With HSE06, we obtain for a (101)-oriented MgHf₄In₅ surface (space group P4/mmm) (film thickness 6.1 Å) (remark: doubtful: it includes the strain energy of another functional's geometry) a surface energy of 1.5 J/m².

With HSE06, we obtain for the (100) surface of Fe3Al2 (space group Fdd2) (4.3 Å film) (remark: doubtful: it includes the strain energy of another functional's geometry) a surface energy of 1.6 J/m².

Calculations on a (100)-oriented CaPtSiGe₂ surface (space group I4mm) (film thickness 17.4 Å) with r2SCAN+SOC (remark: doubtful: it includes the strain energy of another functional's geometry) yield a surface energy of 0.8 J/m².

Calculations on a (110)-oriented Sn₅S₆ surface (space group C2/m) (film thickness 11.8 Å) with HSE06 (remark: doubtful: the cells may differ in a second way, such as a distortion that only some of them made, so their differences needn't come from the stated change) yield a surface energy of 0.0 J/m².

Calculations on a (100)-oriented Fe₆PtNi₂ surface (space group C2/m) (film thickness 10.5 Å) with r2SCAN (remark: doubtful: it includes the strain energy of another functional's geometry) yield a surface energy of 2.7 J/m².

With HSE03, we obtain for a (110)-oriented Zr₂NbAu surface (space group P4/mmm) (film thickness 7.3 Å) (remark: doubtful: it includes the strain energy of another functional's geometry) a surface energy of 1.8 J/m².

With PBEsol, we obtain for a (112̄0)-oriented CsBiSTe surface (space group R3m) (film thickness 10.9 Å) a surface energy of 0.3 J/m².

With PBEsol, we obtain for a (110)-oriented Ca₃LaGe₂ surface (space group Pmc2₁) (film thickness 4.2 Å) a surface energy of 0.8 J/m².